Simulation summary

With r2SCAN+rVV10, we obtain for Sb16Se3 (R-3m, rhombohedral) (remark: metallic, and in good metals electrons carry most of the heat) a bulk over shear modulus of 1.58, a longitudinal sound speed of 3.42 km/s, a transverse sound speed of 2.01 km/s, a mean sound speed of 2.22 km/s, a Debye temperature of 214 K and a minimum lattice thermal conductivity of 0.43 W/(m K).
Calculations on K2BaPuF8 (I-4m2, tetragonal) with r2SCAN+U yield an energy above hull of 1 meV/atom and a density of 4.84 g/cm³.
Calculations on Mg2Pd3Au3 (Pmmm) with r²SCAN yield a calculated band gap with spin-orbit coupling of 0.00 eV.
Calculations on Zr4Ni2S (C2/m) with r²SCAN yield a resistivity times mean free path along worst axis of 27.8 ×10⁻¹⁶ Ω m².